Relaxed structures from a DFT study of interstitial Cu at the Al core of the 90° Shockley partial in AlAs (F-43m)

They can include metastable forms and reference structures, such as a clean host or a free molecule. Learned potentials proposed many of the starting structures, and made any amorphous part.

The defect in the dipole's cell (Al288As288Cu, charge +3), relaxed in r2SCAN:
577
Lattice="19.6482 -19.728 0.0167 22.0094 19.728 -0.0284 0 0 16.0645" pbc="T T T"
Al 18.003 -12.739 0.008
As 10.989 -10.278 0.02
As 17.978 -10.275 0.006
As 20.342 -6.991 0.001
Al 29.539 -6.205 0.017
Al 8.62 -6.138 0.01
As 8.54 -3.663 0.005
As 29.608 -3.742 0.013
Al 3.805 -2.881 0.001
As 3.408 -0.434 0.033
Al 7.998 0.413 0.019
Al 14.467 0.656 0.002
As 35.475 2.827 0.006
Al 23.53 3.718 -0.012
Al 16.671 3.751 -0.009
As 30.651 6.111 0.036
As 16.731 6.185 0
As 23.634 6.173 -0.005
Al 19.046 6.993 -0.005
Al 25.968 6.987 0.001
Al 32.989 6.959 0.001
As 12.156 9.423 -0.008
As 19.059 9.442 0.002
As 26.002 9.452 -0.003
Al 14.461 10.222 0.026
Al 21.364 10.274 -0.007
Al 28.331 10.272 0.009
As 21.32 12.733 -0.012
As 28.307 12.744 -0.009
Al 16.723 13.481 -0.006
Al 23.628 13.555 -0.016
Al 30.638 3.63 0.096
As 14.431 12.663 0.072
Al 31.926 -3.016 0.227
As 32.483 -0.61 0.741
As 34.783 -0.619 1.746
As 12.249 -3.634 1.884
As 28.855 -0.472 1.938
Al 24.38 0.431 1.929
Al 6.464 3.783 1.945
Al 8.669 7.082 1.921
As 16.978 -16.848 2.01
Al 19.286 -16.017 2.013
As 19.172 -13.561 2.013
As 26.05 -13.507 1.988
Al 14.478 -12.773 2.018
Al 21.477 -12.733 2.011
As 14.477 -10.29 2.013
As 21.45 -10.277 2.009
As 28.326 -10.225 1.987
Al 16.812 -9.462 2.016
Al 30.653 -9.503 2.003
Al 9.825 -9.427 2.032
Al 23.752 -9.442 2.007
As 30.645 -7.076 2.012
As 16.859 -6.988 2.019
As 23.789 -6.988 2.005
As 9.835 -6.93 2.018
Al 19.198 -6.172 2.01
Al 26.095 -6.173 2.002
Al 12.188 -6.125 1.962
As 5.02 -3.693 2.021
As 19.336 -3.706 2.012
As 26.198 -3.715 1.996
Al 35.154 -3.049 2.015
Al 14.673 -2.894 1.971
Al 21.679 -2.865 1.998
Al 28.506 -2.929 2.012
Al 7.339 -2.843 2.035
As 15.146 -0.44 2.014
As 22.025 -0.414 1.98
Al 4.565 0.424 2.007
Al 17.512 0.419 1.996
Al 39.322 0.429 1.965
Al 10.91 0.582 2.005
As 4.22 2.874 1.994
As 17.745 2.87 1.996
As 24.693 2.879 1.986
As 10.922 3.063 2.002
Al 34.199 3.58 2.018
Al 20.072 3.707 1.996
Al 27.063 3.68 1.998
As 27.139 6.147 2.005
As 34.15 6.075 2
As 13.286 6.208 2.007
As 20.17 6.16 2.004
Al 15.605 6.987 2.017
Al 22.487 6.997 2.003
Al 29.486 6.951 2.047
As 15.609 9.426 2.03
As 29.511 9.438 2.018
As 22.518 9.456 2.003
Al 17.91 10.249 2.012
Al 24.837 10.279 2.003
As 17.868 12.701 2.013
As 24.806 12.743 1.996
Al 20.159 13.542 1.998
Al 27.125 13.569 1.999
As 20.039 16.001 1.983
Al 22.325 16.843 1.978
As 21.996 19.299 1.98
Al 32.938 -6.3 2.121
As 6.932 -0.392 2.064
Al 13.263 3.779 2.069
As 31.767 2.781 2.151
As 32.894 -3.868 2.264
Al 31.085 0.412 2.474
Cu 9.798 1.804 3.809
As 11.957 -0.562 3.896
As 38.122 -0.426 3.916
Al 27.707 0.418 3.893
Al 35.742 0.415 3.883
As 20.441 -16.856 4.019
Al 22.73 -16.015 4.022
As 15.678 -13.572 4.021
As 22.624 -13.564 4.02
Al 18.002 -12.746 4.02
Al 24.91 -12.724 4.018
As 10.991 -10.288 4.033
As 17.981 -10.284 4.018
As 24.88 -10.28 4.016
Al 20.3 -9.459 4.017
Al 27.174 -9.468 4.011
Al 13.318 -9.429 4.017
As 20.346 -6.998 4.013
As 27.183 -7.036 4.013
As 13.341 -6.935 4.003
Al 29.501 -6.33 4.021
Al 22.661 -6.163 4.011
Al 8.676 -6.057 4.032
Al 15.697 -6.142 4.02
As 29.494 -3.914 4.004
As 36.29 -3.77 4.045
As 15.798 -3.66 4.024
As 22.79 -3.704 4.004
As 8.697 -3.523 4.028
Al 3.792 -2.883 4.02
Al 11.18 -2.921 3.975
Al 18.19 -2.87 4.012
Al 25.108 -2.874 4
As 3.455 -0.426 4.011
As 18.533 -0.418 4.043
As 25.404 -0.42 3.969
Al 1.122 0.42 3.996
Al 20.903 0.423 4.001
As 28.214 2.84 4.028
As 14.361 2.863 4.016
As 21.198 2.873 4.001
As 35.454 2.855 4.006
As 7.539 3.074 4.008
Al 16.666 3.709 4.021
Al 23.537 3.71 3.995
Al 37.796 3.695 3.984
Al 9.784 4.154 4.048
As 16.725 6.155 4.022
As 23.644 6.172 4.005
As 9.84 6.496 3.986
Al 32.991 6.947 4.016
Al 19.036 6.98 4.014
Al 25.977 6.995 4.01
Al 12.203 7.078 4.015
As 19.056 9.431 4.016
As 12.165 9.496 4.015
As 26.019 9.467 4.009
Al 14.483 10.233 4.046
Al 21.36 10.269 4.012
Al 28.35 10.301 4.019
As 21.317 12.727 4.006
As 28.353 12.792 4.005
Al 16.732 13.505 4.029
Al 23.623 13.552 4.002
As 23.501 16.012 3.989
Al 18.886 16.85 3.982
Al 14.179 0.419 4.086
Al 7.86 0.575 4.108
Al 30.624 3.623 4.148
As 30.647 6.104 4.079
As 14.457 12.659 4.088
Al 31.706 -3.041 4.267
As 31.192 -0.624 4.8
Al 10.603 0.51 5.622
As 28.881 -0.617 5.774
As 34.812 -0.482 5.924
Al 39.305 0.419 5.933
As 10.947 2.981 5.919
As 16.96 -16.856 6.022
Al 19.277 -16.027 6.027
As 19.164 -13.569 6.03
As 26.051 -13.502 6.045
Al 14.514 -12.735 6.031
Al 21.471 -12.743 6.031
As 14.494 -10.264 6.022
As 21.442 -10.285 6.027
As 28.326 -10.208 6.039
Al 16.826 -9.45 6.023
Al 23.744 -9.452 6.025
Al 30.651 -9.479 6.049
Al 9.827 -9.429 6.041
As 16.869 -6.983 6.014
As 23.774 -7.001 6.022
As 9.838 -6.932 6.039
Al 19.205 -6.168 6.018
Al 26.081 -6.202 6.024
Al 12.192 -6.12 6.041
As 26.159 -3.754 6.018
As 5.013 -3.704 6.021
As 19.341 -3.707 6.009
Al 28.469 -3.035 6.002
Al 7.329 -2.852 6.029
Al 21.682 -2.866 6.011
Al 35.131 -2.944 6.035
As 22.025 -0.417 6.001
Al 4.513 0.424 6.034
Al 24.352 0.443 5.989
As 4.211 2.878 6.019
As 17.759 2.863 6.026
As 24.675 2.888 6.011
Al 20.078 3.702 6.015
Al 27.032 3.702 6.012
Al 34.277 3.691 6.049
Al 13.272 3.76 5.997
As 13.29 6.198 6.008
As 20.176 6.159 6.019
As 27.13 6.164 6.024
As 34.197 6.154 6.024
Al 15.605 6.986 6.035
Al 22.491 6.993 6.015
As 22.52 9.453 6.017
As 29.508 9.453 6.034
Al 17.916 10.243 6.027
Al 24.839 10.274 6.016
As 17.881 12.69 6.026
As 24.804 12.738 6.009
Al 20.164 13.552 6.012
Al 27.122 13.56 6.01
As 20.043 16.014 5.993
Al 22.331 16.853 5.995
As 22.014 19.311 5.971
As 30.644 -7.048 6.052
Al 32.949 -6.29 6.109
As 12.262 -3.627 6.063
Al 14.675 -2.822 6.064
As 6.833 -0.411 6.077
Al 17.413 0.418 6.077
Al 6.456 3.785 6.07
Al 29.474 6.973 6.063
Al 8.67 7.098 6.052
As 15.612 9.426 6.051
As 32.913 -3.854 6.195
As 15.034 -0.371 6.206
As 31.945 2.831 6.171
Al 32.599 0.455 6.486
As 10.182 -0.448 7.804
As 25.56 -0.413 7.939
Al 27.946 0.423 7.907
Al 35.969 0.396 7.884
As 20.435 -16.859 8.036
Al 22.723 -16.02 8.047
As 15.681 -13.564 8.042
As 22.627 -13.561 8.04
Al 18.005 -12.74 8.04
Al 24.904 -12.686 8.046
As 17.978 -10.276 8.035
As 24.893 -10.241 8.037
Al 13.326 -9.453 8.038
Al 20.299 -9.454 8.035
Al 27.191 -9.415 8.047
As 13.374 -6.977 8.025
As 20.342 -6.991 8.031
As 27.224 -6.972 8.041
Al 15.722 -6.17 8.029
Al 22.66 -6.159 8.031
As 36.282 -3.797 8.022
As 15.861 -3.709 8.023
As 22.795 -3.695 8.022
As 29.607 -3.74 8.048
Al 3.818 -2.872 8.042
Al 10.844 -2.855 7.968
Al 18.223 -2.881 8.026
Al 25.118 -2.858 8.019
As 18.61 -0.439 8.016
As 38.274 -0.437 7.972
Al 1.124 0.416 8.03
Al 20.924 0.426 8.004
As 35.477 2.828 8.039
As 7.608 2.891 8.029
As 21.205 2.876 8.024
As 28.243 2.861 8
As 14.396 3.018 8.017
Al 23.535 3.719 8.021
Al 37.801 3.702 8.016
Al 9.847 3.785 7.986
Al 16.691 3.768 8.026
As 9.852 6.223 7.992
As 16.758 6.203 8.038
As 23.637 6.174 8.027
Al 12.157 7.007 8.02
Al 19.06 7.009 8.03
Al 25.969 6.987 8.034
Al 32.989 6.959 8.034
As 12.155 9.436 8.023
As 26 9.45 8.03
As 19.071 9.457 8.036
Al 21.373 10.285 8.026
Al 28.327 10.267 8.042
As 21.329 12.744 8.022
As 28.298 12.735 8.026
Al 16.726 13.485 8.027
Al 23.636 13.565 8.019
As 23.52 16.026 8.004
Al 18.889 16.827 8.006
As 10.989 -10.278 8.054
Al 8.608 -6.155 8.051
Al 29.539 -6.204 8.055
As 8.518 -3.691 8.053
As 3.484 -0.417 8.079
Al 7.906 0.435 8.101
Al 30.637 3.63 8.128
As 30.651 6.111 8.068
Al 14.462 10.228 8.06
As 14.433 12.669 8.105
Al 31.925 -3.015 8.261
Al 13.988 0.618 8.283
As 32.482 -0.61 8.775
Al 11.675 0.624 9.439
As 34.783 -0.62 9.778
As 12.268 -3.59 9.914
As 16.981 -16.849 10.042
Al 19.291 -16.018 10.048
As 19.173 -13.562 10.046
As 26.06 -13.52 10.03
Al 21.478 -12.736 10.048
As 21.449 -10.277 10.042
As 28.334 -10.264 10.031
Al 16.813 -9.465 10.046
Al 30.649 -9.51 10.043
Al 23.75 -9.441 10.046
As 30.643 -7.082 10.046
As 16.863 -6.994 10.046
As 23.787 -6.985 10.039
Al 19.199 -6.173 10.041
Al 26.093 -6.168 10.044
Al 12.194 -6.087 9.995
As 19.341 -3.708 10.04
As 26.195 -3.71 10.031
Al 35.153 -3.051 10.047
Al 21.682 -2.862 10.028
Al 28.504 -2.928 10.047
Al 14.712 -2.836 10.008
As 28.851 -0.471 9.97
As 22.048 -0.413 10.002
Al 17.572 0.415 10.04
Al 24.393 0.434 9.957
Al 39.336 0.429 9.995
As 4.218 2.866 10.033
As 10.97 2.944 9.962
As 17.77 2.871 10.029
As 24.698 2.882 10.02
Al 34.199 3.58 10.05
Al 20.08 3.711 10.032
Al 27.066 3.683 10.031
Al 6.465 3.766 10.018
Al 13.231 3.823 9.997
As 34.149 6.076 10.033
As 13.298 6.247 10.038
As 20.182 6.166 10.037
As 27.142 6.151 10.038
Al 8.7 7.03 9.998
Al 15.611 7.003 10.043
Al 22.494 7.003 10.036
As 22.524 9.462 10.036
Al 17.915 10.259 10.044
Al 24.842 10.286 10.037
As 17.873 12.709 10.045
As 24.812 12.751 10.03
Al 20.163 13.549 10.031
Al 27.131 13.58 10.036
As 20.045 16.007 10.016
Al 22.332 16.847 10.012
As 22.018 19.304 10.007
Al 14.478 -12.774 10.052
As 14.477 -10.291 10.051
Al 9.829 -9.418 10.066
As 9.845 -6.92 10.054
As 5.033 -3.68 10.057
Al 7.352 -2.813 10.093
As 15.299 -0.437 10.059
Al 4.64 0.424 10.091
Al 29.488 6.956 10.08
As 15.616 9.439 10.062
As 29.515 9.442 10.051
Al 32.936 -6.304 10.154
As 7.026 -0.357 10.222
As 31.766 2.781 10.184
As 32.893 -3.87 10.296
Al 31.082 0.412 10.507
As 11.81 -0.391 11.751
As 38.121 -0.428 11.939
Al 27.708 0.42 11.927
Al 35.741 0.414 11.912
As 24.882 -10.285 12.049
Al 20.298 -9.459 12.049
Al 27.182 -9.485 12.043
Al 13.316 -9.418 12.049
As 20.344 -6.998 12.046
As 27.184 -7.048 12.046
As 13.34 -6.921 12.034
Al 15.704 -6.152 12.048
Al 22.658 -6.16 12.044
As 29.492 -3.918 12.037
As 15.816 -3.681 12.048
As 22.789 -3.701 12.037
Al 18.204 -2.873 12.044
Al 25.106 -2.867 12.034
Al 11.193 -2.777 11.972
As 25.405 -0.414 12.006
Al 1.134 0.42 12.032
Al 14.108 0.416 11.988
Al 20.963 0.425 12.038
As 14.328 2.875 11.983
As 21.208 2.878 12.039
As 35.454 2.854 12.037
As 7.566 3 12.035
Al 16.633 3.702 12.021
Al 23.543 3.716 12.031
Al 37.796 3.693 12.015
Al 9.843 3.818 11.978
As 16.725 6.153 12.046
As 23.649 6.177 12.039
As 9.854 6.25 11.996
Al 12.151 7.037 12.034
Al 19.033 6.98 12.041
Al 25.981 7 12.043
Al 32.991 6.95 12.049
As 19.057 9.432 12.047
As 12.15 9.464 12.049
As 26.024 9.472 12.041
Al 21.36 10.27 12.043
As 21.319 12.728 12.038
As 28.362 12.8 12.037
Al 23.624 13.554 12.035
As 23.503 16.013 12.023
Al 18.884 16.847 12.013
As 20.442 -16.856 12.056
Al 22.734 -16.022 12.06
As 15.678 -13.574 12.053
As 22.627 -13.568 12.055
Al 18.002 -12.747 12.052
Al 24.917 -12.732 12.051
As 10.992 -10.285 12.066
As 17.98 -10.285 12.05
Al 29.5 -6.335 12.055
Al 8.684 -6.032 12.062
As 36.287 -3.775 12.077
As 8.719 -3.507 12.064
Al 3.795 -2.881 12.055
As 3.467 -0.425 12.058
As 18.63 -0.431 12.061
As 28.215 2.842 12.061
As 30.648 6.106 12.112
Al 14.467 10.216 12.076
Al 28.355 10.309 12.051
As 14.45 12.647 12.121
Al 16.726 13.499 12.061
Al 30.625 3.625 12.18
Al 31.704 -3.044 12.299
Al 8.05 0.605 12.314
As 31.191 -0.626 12.832
Al 10.388 0.663 13.424
As 28.881 -0.617 13.807
As 16.871 -6.988 14.049
As 26.157 -3.753 14.048
As 19.346 -3.71 14.046
Al 28.468 -3.035 14.033
Al 21.687 -2.866 14.048
Al 7.325 -2.839 14.049
As 34.812 -0.485 13.953
As 15.113 -0.43 14.049
Al 17.497 0.42 14.045
Al 24.363 0.445 14.034
Al 39.294 0.416 13.959
As 17.734 2.87 14.044
As 24.679 2.891 14.047
As 10.961 2.981 13.98
Al 20.067 3.703 14.043
Al 27.035 3.706 14.047
Al 13.237 3.765 13.956
As 13.291 6.197 14.03
As 20.17 6.159 14.049
Al 8.704 7.023 14.014
Al 15.599 6.986 14.049
Al 22.489 6.991 14.047
As 22.518 9.45 14.049
Al 24.838 10.272 14.048
As 24.803 12.735 14.041
Al 20.16 13.548 14.044
Al 27.122 13.559 14.039
As 20.038 16.01 14.025
Al 22.325 16.849 14.026
As 21.995 19.307 13.99
As 16.957 -16.858 14.054
Al 19.273 -16.027 14.059
As 19.162 -13.569 14.062
As 26.061 -13.521 14.072
Al 14.513 -12.734 14.061
Al 21.469 -12.742 14.059
As 14.493 -10.263 14.051
As 21.44 -10.285 14.059
As 28.337 -10.267 14.054
Al 16.826 -9.454 14.057
Al 23.742 -9.452 14.051
Al 30.647 -9.496 14.076
Al 9.83 -9.421 14.073
As 30.642 -7.062 14.085
As 23.773 -7 14.053
As 9.843 -6.922 14.067
Al 32.945 -6.297 14.14
Al 19.206 -6.172 14.053
Al 26.08 -6.201 14.05
Al 12.186 -6.083 14.06
As 5.013 -3.71 14.053
As 12.243 -3.576 14.071
Al 14.671 -2.883 14.078
Al 35.129 -2.948 14.066
As 6.798 -0.428 14.149
As 22.042 -0.418 14.055
Al 4.502 0.418 14.102
As 4.218 2.873 14.058
Al 34.277 3.691 14.08
Al 6.475 3.764 14.053
As 27.132 6.167 14.057
As 34.197 6.154 14.055
Al 29.476 6.978 14.095
As 15.61 9.424 14.081
As 29.511 9.458 14.065
Al 17.912 10.239 14.055
As 17.878 12.686 14.057
As 32.911 -3.86 14.227
As 31.945 2.831 14.202
Al 32.6 0.454 14.517
As 10.449 -0.334 15.875
Al 27.948 0.422 15.943
Al 35.965 0.394 15.915
Al 27.194 -9.424 16.045
As 13.368 -6.971 16.041
Al 10.865 -2.805 16.017
As 25.563 -0.415 15.982
As 38.269 -0.44 16.003
Al 20.913 0.425 16.045
As 7.608 2.868 16.046
As 28.244 2.861 16.033
As 14.305 3.029 16.048
Al 37.798 3.702 16.047
Al 9.82 3.796 15.972
As 9.851 6.225 16.028
Al 12.159 6.992 16.041
As 23.508 16.014 16.036
Al 18.886 16.825 16.038
As 20.431 -16.857 16.068
Al 22.721 -16.016 16.069
As 15.68 -13.564 16.073
As 22.625 -13.558 16.068
Al 24.904 -12.686 16.055
As 24.893 -10.241 16.06
Al 13.325 -9.45 16.063
Al 20.298 -9.454 16.067
As 27.226 -6.979 16.059
Al 15.72 -6.18 16.062
Al 22.661 -6.16 16.063
As 36.279 -3.801 16.054
As 15.857 -3.712 16.057
As 22.796 -3.697 16.059
Al 18.225 -2.888 16.057
Al 25.119 -2.859 16.051
As 18.582 -0.437 16.052
Al 1.075 0.414 16.058
As 21.193 2.875 16.052
